Crystal, Symmetry, Theory, Remark, Formation energy [eV per atom]
InSnBi intermetallic, No. 156, HSE06, doubtful: it includes the strain energy of another functional's geometry, 0.12